Simulation summary

hydrolytic B-O cleavage of B(OH)2-OSi(OH)3 (a cluster representing borosilicate glass) by aqueous acid (H3O⁺), 1 further explicit water, etchant at 1 mol/L, associative path by DLPNO-CCSD(T)/CBS//B3LYP-D4 plus ωB97M-V/SMD solvation (remark: this method missed its lab check; with so few waters the separated reactants lie too high, so the etchant seems too reactive) -> Gibbs energy barrier at 25 °C (largest rise from the reactants or any minimum reached first) 79.4 kJ/mol, log10 of the Eyring rate per bond in s⁻¹ (25 °C, 1 mol/L of etchant) -1.1
HF-mediated Si–N bond breaking with H3O⁺ participation in the SiF3-NHSiH3 cluster model of SiN_x in aqueous media, extra explicit H2O: 3, etchant: 1 mol/L, preassociated, mechanism: associative by ωB97M-V/SMD//B3LYP-D4 (remark: this method missed its lab check; a structure keeps a stray imaginary mode) -> electronic energy of the product complex relative to the separated reactants -150.8 kJ/mol
alpha-germanium selenide [Pnma], La substituting for Ge (LaGe), chemical potentials referenced to the elemental phases by r2SCAN+rVV10 with HSE06 band edges (remark: not converged with the cell's size; not checked against measurements) -> formation energy with Fermi level in mid gap -4.32 eV, most stable charge with Fermi level in mid gap 1 e
thermal ALD of CoSi2 on Si-terminated CoSi2(111) from Co(iPr-dad)2, then Si3H8, doses: 10 Pa for 2 s then 100 Pa for 10 s, with 5 s purges, iPr-dad: 1,4-diisopropyl-1,4-diazabutadiene by a mean-field microkinetic model on RPBE//rev-vdW-DF2 (worse than guessing on published processes) (remark: this model missed its lab check; growth from the precursor alone may be false; the model has no sink for the precursor's carbon, so any that stays limits growth; no growth of CoSi2; that may be false, as this functional puts deposition too far uphill; not yet steady) -> net Co growth per cycle (400 °C) 0.00 atoms/nm², net Si growth per cycle (400 °C) 0.028 atoms/nm²
the first intermediate in the aqueous cleavage of the Si-O bond of Si(OH)2-O in the ring Si(OH)2O(SiH2O)3 (a cluster model of SiO2) by water, 3 further explicit waters, in pure water, associative path; at this point: adduct by B3LYP-D4/C-PCM -> Si-O distance (bond to the leaving group) 1.645 Å
CuAl [C2/m], (100) surface, outer planes as cut: Al/Al/Cu/Cu at depths of 0.0/0.3/1.2/1.3 Å, axes: 12.1 × 4.1 × 6.9 Å by RPBE//rev-vdW-DF2 (remark: not checked against measurements) -> surface energy (at mid-range chemical potentials) 1.35 J/m²
pseudomorphic Co on graphene, 2 ML film by r2SCAN+rVV10 -> work function 5.13 eV, shortest distance from the first layer to substrate C 2.19 Å, Bader charge per atom of the first layer 0.13 e, magnitude of the top layer's Hirshfeld spin moment per atom 1.85 μB, top layer's d-band centre relative to the Fermi level -1.96 eV
4H-SiC(0001), with one OH on each top Si atom, reaction O-H* + MoO2Cl2 → O-MoO2Cl* + HCl, 0.98 nm² cell, gas at 10 Pa by transition-state theory on HSE06-D3(BJ)//r2SCAN+rVV10 (remark: r2SCAN+rVV10 missed its lab check on sticking probabilities; a higher saddle may lie on the way; a lower path may exist; on the hexagonally stacked one of this polytype's two terraces) -> log10 of the net rate per site in s⁻¹, ignoring competing reactions (150 °C) -3.4, log10 of the net rate per site in s⁻¹, ignoring competing reactions (250 °C) -3.2, log10 of the net rate per site in s⁻¹, ignoring competing reactions (350 °C) -3.0, log10 of the net rate per site in s⁻¹, ignoring competing reactions (450 °C) -2.9
gas-phase dissociative ionization e⁻ + SnCl4(NHMe2) → SnCl3(NHMe2) + Cl⁺ + 2 e⁻ by B2GP-PLYP-D3(BJ)//ωB97X-D3(BJ) (remark: not checked against measurements) -> thermochemical threshold energy at 0 K 16.20 eV
the aqueous cleavage of the Ga-O bond of GaF2(H2O)-OGa(OH)2(H2O) (a cluster model of Ga2O3) by water, 3 further explicit waters, in pure water, hydrolysis by PBE0-D3(BJ)/SMD//B3LYP-D4 (remark: this method missed its lab check; the change with temperature is unreliable; the metal has fewer neighbors than in many solids, so may react far more easily than its film; the metal may hold too few waters; ωB97M-V's barriers on metals are below measured ones; forms with a further bridge, which can be much lower, were left out) -> log10 of the Eyring rate per bond in s⁻¹ (80 °C, in pure water) 8.0, log10 of the Eyring rate per bond in s⁻¹ (160 °C, in pure water) 7.9
bixbyite indium oxide, Na substituting for In (NaIn), 1 × 10²⁰ cm⁻³ neutral defects on C2 indium sites by HSE06 (partly with r2SCAN force constants) + T-matrix and Boltzmann transport (remark: the same calculation in r2SCAN missed its lab check) -> mean phonon-defect scattering rate (0.5 THz) 0.079 ns⁻¹, mean phonon-defect scattering rate (1 THz) 1.3 ns⁻¹, mean phonon-defect scattering rate (1.5 THz) 6.9 ns⁻¹, mean phonon-defect scattering rate (2 THz) 25 ns⁻¹, mean phonon-defect scattering rate (3 THz) 68 ns⁻¹, mean phonon-defect scattering rate (4 THz) 92 ns⁻¹
wurtzite AlN with 4.17% Ga and 4.17% La on the cation sublattice, fully relaxed, single Al44Ga2La2N48 SQS, single domain by r2SCAN+rVV10 (remark: not checked against measurements) -> elastic constant C11 364 GPa, elastic constant C12 138 GPa, elastic constant C13 108 GPa, elastic constant C33 362 GPa, elastic constant C44 106 GPa